formula, space group, case, functional, remark, result
BiInSe, "P3m1, no. 156", -, DFT (LDA), -, density of states within about 0.4 eV of the Fermi energy 0.549 states/eV per atom
cubic BaO3Ti, "Pm-3m, no. 221", +0.75% isotropic strain within the (110) plane, PET-OMat-S (machine-learned potential), -, E(ε) − E(0) 1.566 meV per atom; average in-plane stress (tensile positive) 2.507 GPa
Fe5Mo3, Im-3m, -, EAM (force field), without LO-TO splitting, ω_max(Γ) 300 1/cm
monoclinic P2W, -, +1.5% strain applied along the [010] axis, DFT (PBEsol), -, density of states within about 0.2 eV of the Fermi energy 0.289 states/eV per atom; E(ε) − E(0) 2.868 meV per atom; uniaxial tensile stress (negative in compression) 4.202 GPa
rock-salt GeS, "Fm-3m, no. 225", -, PBE+SOC, -, G_VRH 48.49 GPa; Hill-averaged Young's modulus 116.5 GPa; elastic constant C11 170.6 GPa; elastic constant C12 12.12 GPa; elastic constant C44 34.51 GPa; Poisson's ratio νH in the Hill approximation 0.201
ordered AlSb0.75As0.25, "P-43m, no. 215", -, DFT (PBE), -, electron effective mass m* 0.17 mₑ
BaHf2O6Pb, "P4/mmm, no. 123", [100]–[001] shear strain: +3.6%, DFT (r2SCAN), -, E(ε) − E(0) 5.027 meV per atom; shear stress 3.152 GPa
Cr2O6RbY, "P4/mmm, no. 123", -, DFT (LDA), -, magnetic moment 0.40 μ_B/atom